* amorphous SiO2 with 4.1 OH per nm², band of the antisymmetric Si-C stretch of CH3 bonded to Si (mixed with the skeletal bend at Si bonded to two C and two O; rock of CH3 bonded to Si; one mode per cell) at the reacting site after the step O-H* + SiMe3(OMe) → O-SiMe2(OMe)* + CH4, 1.5 nm² cell: PBEsol (remark: such values missed their lab check in r2SCAN+rVV10; one small patch, and a learned potential made the glass; the product may have lower forms) harm. freq. 806 cm⁻¹